Crystal & Symmetry & System & Theory & Remark & Result \\
\hline
reaction HCl* → Cl* + H* on Si-terminated CoSi2(111) precovered with 16.1 Si per nm² & - & slab cell with a surface area of 1.12 nm² & RPBE//rev-vdW-DF2 & - & activation energy from the adsorbed reactant 0.41 eV; transition-state energy relative to the separately adsorbed products 1.71 eV; transition-state level on the energy profile, with the gas-phase reactant as zero 0.45 eV; TS energy shift, covered minus clean surface, gas-referenced 0.08 eV \\
InGaZnO4 in a low-density amorphous state at 5.53 g/cm³ & - & Zn atom (bonded to 4 O; to 5 O without the defect; 3.46 Å from the defect) at interstitial H (charge -1; as H on metal; nearest metals In at 1.8 Å, In at 2.3 Å, Ga at 3.2 Å, Zn at 3.5 Å and Ga at 3.5 Å) & DFT (r2SCAN) & not checked against measurements; a learned potential made the glass; usually not the lowest form at this charge; without the cell's charged background, about 0.2 eV higher per unit of positive charge; with the core hole its sign may differ & initial-state ΔBE(Zn 1s) vs. the Zn mean in the defect-free film -0.46 eV; initial-state contribution to the Zn 1s binding energy shift, referenced to the same atom with no defect present -0.07 eV \\
a-Al2O3 with an OH site density of 7.2 sites/nm² & - & reaction O-[C3H9Si]* + MoO2Cl2 → O-MoOCl2(O[C3H9Si])* at a full inhibitor layer of (dimethylamino)trimethylsilane (bound by SiMe3(NMe2) + H* → SiC3H9* + C2H7N; 2.7 per nm²), less one molecule per cell,, in-plane cell area 1.11 nm² & r2SCAN+rVV10 & not checked against measurements; from a constrained structure, not a true saddle; one patch of a glass that a learned potential made; the slab has a lower form & ETS relative to the separated reactants 0.20 eV; energy barrier with respect to the adsorbed state 1.65 eV \\
surface reaction Ta(NH3)I5(a) → Ta(NH2)I5(a) + H(a) on the N termination of ε-TaN(10-11) & - & - & rev-vdW-DF2 & this method missed its lab check; further bonds break past the saddle & activation energy from the adsorbed reactant 0.25 eV \\
gas-phase dissociative ionization e⁻ + BMe3(NCMe) → BMe2(NCMe) + CH3⁺ + 2 e⁻ & - & NCMe: acetonitrile & ωB97M-V//ωB97X-D3(BJ) & not checked against measurements & thermodynamic energy threshold E_thr at 0 K 12.41 eV \\
product complex of the gas-phase ligand exchange Rh(CH2CHCH2)(CO)2 + SiH3N(CH3)2 → Rh(N(CH3)2)(CO)2 + SiH3CH2CHCH2 & - & in the singlet electronic state & r2SCAN-D4//ωB97X-D3(BJ) & not checked against measurements & enthalpy relative to the separated reactants at 298 K 84.0 kJ/mol \\
hexagonal Pt3LiB & #189 & r2SCAN lattice parameters and atomic positions & hybrid DFT (HSE06) & - & ballistic conductance per unit area across the (0001) plane 0.914 ×10¹⁵ S/m²; ballistic conductance per unit area across the (10-10) plane 0.332 ×10¹⁵ S/m²; ballistic conductance per unit area across the (11-20) plane 0.324 ×10¹⁵ S/m²; ballistic conductance per unit area across the (10-11) plane 0.865 ×10¹⁵ S/m² \\
the reaction Ti(NH3)Cl4* → Ti(NH2)Cl4* + H* on N/Ti-terminated TiN(100) & - & - & harmonic transition-state theory on RPBE//rev-vdW-DF2 & a much lower path may exist & log₁₀ of the forward rate constant kf (s⁻¹) at 200 °C -5.6; log₁₀ of the forward rate constant kf (s⁻¹) at 300 °C -2.5; log₁₀ of the forward rate constant kf (s⁻¹) at 400 °C -0.4; log10 of the site-normalized backward rate constant in s⁻¹ at unit coverages, 300 °C 4.3 \\
amorphous In-Ga-Zn oxide (In:Ga:Zn = 2:1:1) & - & O atom (bonded to 2 In and 1 Zn at 1.96 to 2.07 Å), defect-free, quenched sample 2 & LAK on r2SCAN geometries & such values missed their lab check; a learned potential made the glass & ¹⁷O quadrupole coupling constant (C_Q) 4.81 MHz \\
Si0.5Ge0.5(100)-(2×1) surface, each dimer atom capped by one F & - & etch step (*Ge)2(*GeF)SiF + HF(g) → (*Ge)2SiF2 + *GeHF (HF breaking the Si-Ge dimer bond), one Si at the site coordinated before the step to F at 1.59 Å and Ge at 2.38, 2.39 and 2.46 Å, 1.22 nm² simulation cell & RPBE//r2SCAN+rVV10 & r2SCAN+rVV10 missed its lab check on barriers; one random arrangement of the alloy & reaction barrier with respect to the adsorbed reactant 1.25 eV; transition state energy with respect to the separated reactants 1.25 eV; reverse activation barrier, Ea,rev 2.17 eV \\
bare Cu(111) & - & inhibitor layer of 1,3-diisopropylimidazol-2-ylidene (bound by IiPr → IiPr*), 1.48 nm² cell & rev-vdW-DF2//r2SCAN+rVV10 & r2SCAN+rVV10 missed its lab check on layers' densities and losses & reaction energy per additional molecule on increasing the coverage from 0 to 0.7 nm⁻² -1.96 eV; reaction energy per additional molecule on increasing the coverage from 0.7 to 1.3 nm⁻² -1.83 eV; reaction energy per additional molecule on increasing the coverage from 1.3 to 2 nm⁻² -0.38 eV \\
amorphous Ga-Zn oxide (Ga:Zn = 1:1) & - & O atom (bonded to 1 Ga and 3 Zn; to 1 Ga and 2 Zn without the defect; 3.92 Å from the defect) at interstitial H (charge -1; as a hydroxyl; nearest metals Zn at 2.5 Å, Ga at 2.6 Å, Zn at 2.6 Å, Zn at 2.6 Å and Zn at 2.6 Å) & DFT (r2SCAN) & such values missed their lab check; a learned potential made the glass; it may ionize in a larger cell; metals trap two of the electrons, and in HSE06 such forms are almost never as stable as charge +1; includes a lasting rearrangement of the glass & ¹⁷O quadrupole coupling constant (C_Q) -4.29 MHz; electric field gradient asymmetry parameter 0.31 \\
RuO4 adsorbed on amorphous SiO2 with 4.1 Si-CH3 per nm² & - & coverage 0.69 per nm², intact & HSE06-D3//r2SCAN+rVV10 & not checked against measurements; one small patch, and a learned potential made the glass; at best metastable, as a reacted form is lower in r2SCAN+rVV10 & adsorbate binding energy Eb (more negative = stronger binding) -0.65 eV \\
adsorption system of B2H6 on hydroxylated TiO2(001) (anatase), 4.7 terminal OH nm^-2 & - & 0.78 intact molecules per nm² & r2SCAN+rVV10 & the real surface's reconstruction is left out & total Bader charge summed over the adsorbate atoms, net of nuclear charge 0.01 e; vacuum level shift upon adsorption -0.11 eV \\
orthorhombic ScSi & #63 & off-center N on the Si site & RPBE & not checked against measurements & formation energy relative to the most stable N site in the extreme Sc-rich limit, where a native defect has zero formation energy 0.00 eV; formation energy relative to the most stable N site in the extreme Si-rich limit, where a native defect has zero formation energy 2.34 eV; E_f − E_f,min for N sites at mid-range chemical potentials 0.71 eV \\
gaseous Zr(NEt2)2⁻ & - & doublet, anion of: bis(diethylamido)zirconium & ωB97M-V//ωB97X-D3(BJ) & - & electronic energy of the S = 3/2 state relative to the S = 1/2 state 0.54 eV \\